DFT results

formula	system	method	remark	result
aqueous [Sr(C4H4O6)(H2O)6]	dodecahedral, singlet, ligand bound by 2 carboxyl O, protonated at alcohol O ×2; ligand, in any protonation state: L-tartrate	ωB97M-V/SMD//B3LYP-D4 with 12 explicit outer waters	-	combined IAO charge of all outer-sphere H2O molecules 0.17 e
HCl adsorbed on Cl-terminated Si(100)-(2×1) with one Cl per dimer atom	coverage 0.85 per nm², intact	CCSD(T)-corrected RPA+rSE//r2SCAN+rVV10	not checked against measurements	energy of adsorption, negative when adsorption is favorable -0.16 eV